First-principles data

aqueous [WO2(HPO4)(OH)2(H2O)]²⁻, distorted octahedral, singlet, ligand bound by 1 phosphoryl O, protonated at phosphoryl O; ligand, in any protonation state: phosphate by ωB97M-V/SMD//B3LYP-D4 with no outer waters => E_HOMO -9.752 eV, LUMO energy (may be a diffuse state) 0.874 eV, ΔG_solv (implicit solvent) -818.7 kJ mol⁻¹, electric dipole moment with respect to the center of mass 11.54 D
aqueous [CdCl3(OH)]²⁻, tetrahedral, singlet by ωB97M-V/SMD//B3LYP-D4 with no outer waters => E_HOMO -9.489 eV, LUMO energy (may be a diffuse state) 0.887 eV, ΔG_solv (implicit solvent) -733.9 kJ mol⁻¹, electric dipole moment with respect to the center of mass 1.79 D
aqueous [Ru(C3H2O4)(H2O)4], octahedral, singlet, ligand bound by 2 carboxyl O; ligand, in any protonation state: malonate by ωB97M-V/SMD//B3LYP-D4 with no outer waters => E_HOMO -7.689 eV, LUMO energy (may be a diffuse state) 0.554 eV, ΔG_solv (implicit solvent) -262.4 kJ mol⁻¹, molecular dipole moment 20.24 D
[Bi(C₂H₃O₂)(H₂O)₆]²⁺(aq), dodecahedral, singlet, ligand bound by 2 carboxyl O; ligand, in any protonation state: acetate by ωB97M-V/SMD//B3LYP-D4 with no outer waters => E_HOMO -10.418 eV, LUMO energy (may be a diffuse state) 0.414 eV, ΔG_solv (implicit solvent) -901.6 kJ mol⁻¹, electric dipole moment with respect to the center of mass 10.81 D
[SbF₃(OH)₂]²⁻ anion in water, distorted square pyramidal, singlet by ωB97M-V/SMD//B3LYP-D4 with no outer waters => E_HOMO -8.505 eV, LUMO energy (may be a diffuse state) 1.185 eV, ΔG_solv (implicit solvent) -874.9 kJ mol⁻¹, electric dipole moment with respect to the center of mass 3.25 D
[VO(OH)(H₂O)₄]²⁺(aq), octahedral, singlet by ωB97M-V/SMD//B3LYP-D4 with no outer waters => E_HOMO -12.724 eV, LUMO energy (may be a diffuse state) -2.077 eV, ΔG_solv (implicit solvent) -1033.7 kJ mol⁻¹, electric dipole moment with respect to the center of mass 13.59 D
aqueous [Pd(NH2OH)(OH)(H2O)2]⁺, square planar, singlet, ligand bound by 1 amine N, protonated at O on N; ligand, in any protonation state: hydroxylamine by ωB97M-V/SMD//B3LYP-D4 with no outer waters => E_HOMO -10.053 eV, LUMO energy (may be a diffuse state) -0.022 eV, ΔG_solv (implicit solvent) -332.6 kJ mol⁻¹, electric dipole moment with respect to the center of mass 10.34 D
[VO₂(OH)₂]- (solvent: water), tetrahedral, singlet by ωB97M-V/SMD//B3LYP-D4 with no outer waters => E_HOMO -10.254 eV, LUMO energy (may be a diffuse state) 0.835 eV, ΔG_solv (implicit solvent) -290.9 kJ mol⁻¹, electric dipole moment with respect to the center of mass 5.62 D
[NiF₂(OH)(H₂O)₃]- (solvent: water), distorted octahedral, triplet by ωB97M-V/SMD//B3LYP-D4 with no outer waters => E_HOMO -9.401 eV, LUMO energy (may be a diffuse state) 0.800 eV, ΔG_solv (implicit solvent) -334.8 kJ mol⁻¹, electric dipole moment with respect to the center of mass 6.00 D
C₅H₈NO₄⁻(aq), singlet, protonated at amine N; ligand, in any protonation state: L-glutamate by ωB97M-V/SMD//B3LYP-D4 with no outer waters => E_HOMO -9.617 eV, LUMO energy (may be a diffuse state) 1.042 eV, ΔG_solv (implicit solvent) -338.0 kJ mol⁻¹, electric dipole moment with respect to the center of mass 12.78 D
aqueous [Si(C2H2O3)(OH)2(H2O)], trigonal bipyramidal, singlet, ligand bound by 1 alcohol O and 1 carboxyl O; ligand, in any protonation state: glycolate by ωB97M-V/SMD//B3LYP-D4 with no outer waters => E_HOMO -10.445 eV, LUMO energy (may be a diffuse state) 0.641 eV, ΔG_solv (implicit solvent) -119.1 kJ mol⁻¹, molecular dipole moment 11.59 D
aqueous [NiCl2(OH)(H2O)3]⁻, octahedral, triplet by ωB97M-V/SMD//B3LYP-D4 with no outer waters => E_HOMO -9.155 eV, LUMO energy (may be a diffuse state) 0.699 eV, ΔG_solv (implicit solvent) -280.6 kJ mol⁻¹, electric dipole moment with respect to the center of mass 6.89 D
[Ga(C₂H₄NO₂)₂(H₂O)₂]⁺ in aqueous solution, octahedral, singlet, ligand bound by 2 amine N and 2 carboxyl O; ligand, in any protonation state: glycinate by ωB97M-V/SMD//B3LYP-D4 with no outer waters => E_HOMO -10.363 eV, LUMO energy (may be a diffuse state) 0.449 eV, ΔG_solv (implicit solvent) -483.9 kJ mol⁻¹, electric dipole moment with respect to the center of mass 20.48 D
[Co(C₃H₆NO₂)(H₂O)₄]⁺ in aqueous solution, octahedral, quartet, ligand bound by 1 amine N and 1 carboxyl O; ligand, in any protonation state: L-alaninate by ωB97M-V/SMD//B3LYP-D4 with no outer waters => E_HOMO -9.461 eV, LUMO energy (may be a diffuse state) 0.491 eV, ΔG_solv (implicit solvent) -430.4 kJ mol⁻¹, electric dipole moment with respect to the center of mass 20.27 D
[MnF₆]³⁻ trianion in the aqueous phase, octahedral, quintet by ωB97M-V/SMD//B3LYP-D4 with no outer waters => E_HOMO -8.764 eV, LUMO energy (may be a diffuse state) 0.440 eV, ΔG_solv (implicit solvent) -1906.3 kJ mol⁻¹, electric dipole moment with respect to the center of mass 0.02 D
doubly charged C₃H₅NO₃ anion in the aqueous phase, singlet; ligand, in any protonation state: L-serinate by ωB97M-V/SMD//B3LYP-D4 with no outer waters => E_HOMO -7.939 eV, LUMO energy (may be a diffuse state) 1.280 eV, ΔG_solv (implicit solvent) -908.3 kJ mol⁻¹, electric dipole moment with respect to the center of mass 3.19 D
HSO₃⁻(aq), singlet, protonated at O; ligand, in any protonation state: sulfite by ωB97M-V/SMD//B3LYP-D4 with no outer waters => E_HOMO -8.952 eV, LUMO energy (may be a diffuse state) 1.241 eV, ΔG_solv (implicit solvent) -289.7 kJ mol⁻¹, electric dipole moment with respect to the center of mass 4.42 D
[PtCl(H₂O)₃]⁺ in aqueous solution, square planar, singlet by ωB97M-V/SMD//B3LYP-D4 with no outer waters => E_HOMO -9.673 eV, LUMO energy (may be a diffuse state) 0.031 eV, ΔG_solv (implicit solvent) -344.0 kJ mol⁻¹, electric dipole moment with respect to the center of mass 8.50 D
aqueous-phase [Bi(NH₃)₄(H₂O)₄]3+, distorted dodecahedral, singlet by ωB97M-V/SMD//B3LYP-D4 with no outer waters => E_HOMO -10.365 eV, LUMO energy (may be a diffuse state) 0.426 eV, ΔG_solv (implicit solvent) -1713.7 kJ mol⁻¹, electric dipole moment with respect to the center of mass 6.47 D
[Fe(NH₃)(OH)(H₂O)₄]²⁺(aq), octahedral, sextet by ωB97M-V/SMD//B3LYP-D4 with no outer waters => E_HOMO -10.940 eV, LUMO energy (may be a diffuse state) -1.362 eV, ΔG_solv (implicit solvent) -945.9 kJ mol⁻¹, electric dipole moment with respect to the center of mass 10.01 D
[Co(CH₃O₃S)(H₂O)₅]⁺ in aqueous solution, octahedral, quartet, ligand bound by 1 sulfuryl O; ligand, in any protonation state: methanesulfonate by ωB97M-V/SMD//B3LYP-D4 with no outer waters => E_HOMO -10.362 eV, LUMO energy (may be a diffuse state) 0.461 eV, ΔG_solv (implicit solvent) -368.3 kJ mol⁻¹, electric dipole moment with respect to the center of mass 15.41 D
[Y(OH)(H₂O)₇]²⁺(aq), dodecahedral, singlet by ωB97M-V/SMD//B3LYP-D4 with no outer waters => E_HOMO -10.445 eV, LUMO energy (may be a diffuse state) 0.328 eV, ΔG_solv (implicit solvent) -929.4 kJ mol⁻¹, electric dipole moment with respect to the center of mass 5.72 D
[GeF₃(OH)(H₂O)₂](aq), octahedral, singlet by ωB97M-V/SMD//B3LYP-D4 with no outer waters => E_HOMO -11.411 eV, LUMO energy (may be a diffuse state) 0.455 eV, ΔG_solv (implicit solvent) -176.3 kJ mol⁻¹, molecular dipole moment 14.23 D
[AlCl(OH)(H₂O)₄]⁺ in aqueous solution, octahedral, singlet by ωB97M-V/SMD//B3LYP-D4 with no outer waters => E_HOMO -10.292 eV, LUMO energy (may be a diffuse state) 0.356 eV, ΔG_solv (implicit solvent) -379.0 kJ mol⁻¹, electric dipole moment with respect to the center of mass 10.55 D
[HfF(OH)₂(H₂O)₄]⁺ in aqueous solution, pentagonal bipyramidal, singlet by ωB97M-V/SMD//B3LYP-D4 with no outer waters => E_HOMO -11.027 eV, LUMO energy (may be a diffuse state) 0.472 eV, ΔG_solv (implicit solvent) -401.0 kJ mol⁻¹, electric dipole moment with respect to the center of mass 13.27 D
[Sn(OH)₃]- (solvent: water), trigonal pyramidal, singlet by ωB97M-V/SMD//B3LYP-D4 with no outer waters => E_HOMO -8.161 eV, LUMO energy (may be a diffuse state) 1.052 eV, ΔG_solv (implicit solvent) -316.3 kJ mol⁻¹, electric dipole moment with respect to the center of mass 9.01 D
[Ga(C₂H₆O₇P₂)(H₂O)₄]⁺ in aqueous solution, octahedral, singlet, ligand bound by 2 phosphoryl O, protonated at alcohol O and phosphoryl O ×2; ligand, in any protonation state: 1-hydroxyethane-1,1-diphosphonate by ωB97M-V/SMD//B3LYP-D4 with no outer waters => E_HOMO -10.118 eV, LUMO energy (may be a diffuse state) 0.353 eV, ΔG_solv (implicit solvent) -436.0 kJ mol⁻¹, electric dipole moment with respect to the center of mass 21.59 D
[RuF₄(OH)(H₂O)]- (solvent: water), octahedral, triplet by ωB97M-V/SMD//B3LYP-D4 with no outer waters => E_HOMO -9.517 eV, LUMO energy (may be a diffuse state) -0.932 eV, ΔG_solv (implicit solvent) -312.2 kJ mol⁻¹, electric dipole moment with respect to the center of mass 7.45 D
[VO₂F(OH)]- (solvent: water), tetrahedral, singlet by ωB97M-V/SMD//B3LYP-D4 with no outer waters => E_HOMO -10.399 eV, LUMO energy (may be a diffuse state) 0.685 eV, ΔG_solv (implicit solvent) -263.3 kJ mol⁻¹, electric dipole moment with respect to the center of mass 3.96 D
[TiCl₆]²⁻ anion in water, octahedral, singlet by ωB97M-V/SMD//B3LYP-D4 with no outer waters => E_HOMO -9.379 eV, LUMO energy (may be a diffuse state) -0.770 eV, ΔG_solv (implicit solvent) -667.3 kJ mol⁻¹, electric dipole moment with respect to the center of mass 0.01 D
aqueous [Hf(C2O4)(OH)3(H2O)]⁻, distorted octahedral, singlet, ligand bound by 2 carboxyl O; ligand, in any protonation state: oxalate by ωB97M-V/SMD//B3LYP-D4 with no outer waters => E_HOMO -9.910 eV, LUMO energy (may be a diffuse state) 0.749 eV, ΔG_solv (implicit solvent) -342.3 kJ mol⁻¹, electric dipole moment with respect to the center of mass 13.85 D
[Ti(C₈H₅O₄)(OH)₃(H₂O)₂](aq), distorted octahedral, singlet, ligand bound by 1 carboxyl O, protonated at carboxyl O; ligand, in any protonation state: phthalate by ωB97M-V/SMD//B3LYP-D4 with no outer waters => E_HOMO -9.712 eV, LUMO energy (may be a diffuse state) 0.279 eV, ΔG_solv (implicit solvent) -179.1 kJ mol⁻¹, molecular dipole moment 15.41 D